Computed values

Crystal	Theory	Remark	Γ_hop per path on the terrace at 25 °C [s⁻¹]	Γ_hop per path on the terrace at 100 °C [s⁻¹]	Γ_hop per path on the terrace at 250 °C [s⁻¹]	Γ_hop per path on the terrace at 400 °C [s⁻¹]
single bismuth adatom at an A-type step, with its square microfacet, on Ir(111)	transition-state theory on PBEsol with r2SCAN+rVV10's prefactor	the same calculation in r2SCAN+rVV10 missed its lab check on barriers	5.3e+07	4.2e+08	4.4e+09	1.6e+10